DFT results

1. monoclinic BeCu2Br3Cl (Cm): r2SCAN average distance between Cl and its 3 nearest neighbours 2.227 Å, average distance between Br and its 3 nearest neighbours 2.363 Å
2. Y4N2BrCl5 (Cm): r2SCAN average distance between Cl and its 3 nearest neighbours 2.787 Å, average distance between Br and its 3 nearest neighbours 2.975 Å